| Compound | Case | Functional | Mo–Cl separation at the saddle point for the bond that breaks [Å] | Lower bound on the magnitude of the imaginary vibrational frequency at the transition state [cm^-1] | ZPE contribution to the energy of the transition state measured from the separated reactants [eV] |
|---|---|---|---|---|---|
| bare Cu(111) surface | reaction MoOCl4 → MoOCl3* + Cl*, cell footprint 0.88 nm² | r²SCAN+rVV10 | 2.92 | 119 | -0.02 |